Computed values

According to r2SCAN+rVV10, LiCuNb2O6 (R3) has a formation energy of -2.48 eV per atom.
At the r²SCAN level, monoclinic HfZrSn2O8 (#3) shows a volume of 12.1 Å³ per atom.
As measured, ZnBr2 (I41/acd) has a density of 4.2 g/cm³ (298 K). At the r2SCAN+D4 level, ZnBr2 (R-3m) shows a density of 4.91 g/cm³ and an energy above competing phases of 54 meV/atom.
At the r²SCAN level, monoclinic Ti3N2H (#12) shows a formation energy of -1.48 eV per atom.
At the r²SCAN level, tetragonal KLiZnS2 (#119) shows a computed least direct gap of 3.12 eV.
According to r2SCAN+rVV10, tetragonal Nb5VTe4 (#123) (remark: the magnetic order is undecided) has a largest atomic moment of 0.37 μB, a magnetisation of 0.00 T, a size of the spin polarisation at Fermi level of 0.0 % and a lead of parallel spins over the best other order of -1.2 meV per magnetic atom.
At the BEEF-vdW level, NaTl-type LiZn (#227) (compare: elements) shows a formation energy in BEEF-vdW of -0.218 eV per atom and a spread of the formation energy over BEEF-vdW's ensemble of 0.073 eV per atom.
According to HSE06, monoclinic TlHS (#11) has a net magnetic moment of 0.00 μB per atom.
At the rev-vdW-DF2 level, rhombohedral BiIrTe (#146) shows a formation energy of -0.19 eV per atom.
At the PBEsol level, tetragonal LuZrCN (#123) shows a resistivity at 300 K of 15.7 μΩ cm.
At the Boltzmann equation in r2SCAN level, huanzalaite (MgWO4) shows a share of the lattice thermal conductivity that is tunnelling between modes at 300 K by the Boltzmann equation in r2SCAN of 5 %, a mean lattice thermal conductivity in r2SCAN at 300 K of 7.5 W/(m K), a ratio of the best direction's lattice thermal conductivity to the worst's at 300 K by the Boltzmann equation in r2SCAN of 1.94, a lattice thermal conductivity in its worst direction at 300 K by the Boltzmann equation in r2SCAN of 5.30 W/(m K) and a mean width of the phonons, as a share of their frequency, at 300 K by the Boltzmann equation in r2SCAN of 1.6 %.
In experiments on MgTiO3 (R-3), the refractive index is 2.19 (geikielite (hexagonal), mean index). At the r2SCAN, of the electrons alone, at long wavelengths level, geikielite (MgTiO3) (#148) shows a refractive index of 2.093 and a birefringence of 0.271.
According to a learned potential, harmonic, on a structure that the potential relaxed and DFT didn't, tetragonal LaNi2Sb2 (#129) (element: La) has a lowest optical phonon at Γ (negative if imaginary) by a learned potential of 23 cm⁻¹, a highest phonon at Γ without the LO shift by a learned potential of 234 cm⁻¹, a lowest phonon among the waves that double the cell (negative if imaginary) by a learned potential of -12 cm⁻¹, a most imaginary phonon (negative, or 0 if there is none) by a learned potential of -12 cm⁻¹ and a top of the phonon spectrum by a learned potential of 240 cm⁻¹.
According to r2SCAN+rVV10, orthorhombic Sr2TlN (#63) has a formation energy of -0.66 eV per atom.
According to r²SCAN, tetragonal Nb4CuSi (#124) has a spread of the superconducting gap over the Fermi surface in r2SCAN of 44 %, a coherence length without defects of 56 nm, a London penetration depth without defects in r2SCAN of 79 nm, a product of λ and the phonons' mean square energy in r2SCAN of 246 meV² and a logarithmic mean energy of the phonons that couple in r2SCAN of 16.6 meV.
At the r2SCAN, from the optical spectrum level, tetragonal YCo2B2 (#139) shows a plasma energy of the free electrons of 4.33 eV.
According to r²SCAN, trigonal CaCu2ThS4 (#164) has a net magnetic moment of 0.00 μB per atom.
At the LDA level, Re3Tc (Pm-3m) shows a volume of 14.2 Å³ per atom.
According to HSE06, K2SrP6 (P6/mmm) has a computed band gap of 1.28 eV.
According to PBEsol, tetragonal YScS2 (#141) has a formation energy of -2.05 eV per atom.
At the r2SCAN, from the Fermi surface level, Ti2Pd3Pt3 (R-3m) shows a mean plasma frequency of 2.52 eV.
In the lab, Na2O2 (P-62m) shows a density of 2.61 g/cm³. At the r2SCAN+rVV10 level, rhombohedral Na2O2 (#148) shows a density of 2.17 g/cm³ and a cohesive energy of 3.11 eV/atom.
According to r²SCAN, tetragonal NbFeIr2 (#123) has a density of 15.17 g/cm³, an energy above competing phases of 102 meV/atom, a cohesive energy of 6.72 eV/atom and a states at Fermi level of 0.60 per eV per atom.
According to HSE06, monoclinic BaSb2S4 (#12) has a computed least direct gap of 0.85 eV.
At the r2SCAN, for the best-conducting or the mean polarisation level, tetragonal BaMgIn3 (#119) (remark: above a zero of ε1 at 1.02 eV that is too damped to count) shows an energy of the lowest plasmon for the best-conducting or the mean polarisation of 10.59 eV.
At the r2SCAN+rVV10 level, RbAgClF2 (I4/mcm) shows a volume of 19.7 Å³ per atom.
As measured, Mo3Tc (phase not stated) has a band gap of 0 eV (a metal, no gap). At the r²SCAN level, cubic Mo3Tc (#225) shows a computed band gap of 0.00 eV.
At the r²SCAN level, tetragonal LiPdH (#123) shows a logarithmic mean energy of the phonons that couple of 37.4 meV, a London penetration depth without defects in r2SCAN of 40 nm, a coherence length without defects in r2SCAN of 1886 nm, a spread of the superconducting gap over the Fermi surface in r2SCAN of 253 % and a product of λ and the phonons' mean square energy in r2SCAN of 1262 meV².
According to r2SCAN+rVV10, ZnB2O4 (Ibam) has a volume of 10.1 Å³ per atom.
At the linear response in r2SCAN level, Pt4PbSb3 (Imm2) shows an electron-phonon coupling λ in r2SCAN of 0.60.
At the an independent-particle absorption spectrum (r2SCAN+D4, shifted to HSE06's gap) level, tetragonal WOCl4 (#79) shows an electronic permittivity by independent particles of 4.72, a long-wave birefringence by independent particles of 0.275, a long-wave refractive index by independent particles of 2.17 and a computed height of the onset of absorption above the band gap of 0.13 eV.
At the G₀W₀@r2SCAN (with r2SCAN's spin-orbit coupling added) level, tetragonal Cs2AsF5 (#107) shows a computed least direct gap by G0W0 with spin-orbit coupling of 8.29 eV and a computed excess of the least direct gap over the band gap by G0W0 with spin-orbit coupling of 0.00 eV.